{"formula": "InGaZnO4 (amorphous, low density, 5.53 g/cm³)", "case": "O atom (bonded to 2 In, 1 Ga and 1 Zn; 2.93 Å from the defect) at an O vacancy holding two H (charge 0; as two H on metals; the missing O was bonded to 2 In and 2 Zn; nearest metals In at 2.0 Å, Zn at 2.2 Å, In at 2.3 Å, Zn at 2.5 Å and Zn at 3.5 Å)", "xc": "r²SCAN", "remark": "not checked against measurements; a learned potential made the glass; with the core hole its sign may differ", "initial-state chemical shift of the O 1s binding energy from its mean in the defect-free film [eV]": 0.40, "O 1s binding energy shift in the initial-state approximation, relative to the same atom without the defect [eV]": -0.05}